* amorphous InGaZnO4, In atom (bonded to 5 O; to 6 O without the defect; 3.93 Å from the defect) at interstitial H (charge -1; as H on metal; nearest metals Ga at 1.6 Å, Zn at 1.8 Å, Ga at 2.9 Å, In at 3.0 Å and Ga at 3.2 Å): HSE06 on r2SCAN geometries (remark: such values missed their lab check, which had only other elements; a learned potential made the glass; usually not the lowest form at this charge) nuclear quadrupole interaction constant C_Q(¹¹⁵In) -202 MHz